{"compound": "the reaction C2H6* → C2H5* + H* on Mo(321)", "method": "r²SCAN+rVV10//rev-vdW-DF2", "remark": "not checked against measurements", "ΔEr (each adsorbed species calculated separately) [eV]": -1.07}
{"compound": "reaction Ru(dmbd)(CO)* → Ru(dmbd)* + CO* on Ru(10-11)", "system": "dmbd: 2,3-dimethylbutadiene", "method": "rev-vdW-DF2", "remark": "this method puts whole depositions too far uphill", "ΔEr (each adsorbed species calculated separately) [eV]": 0.08}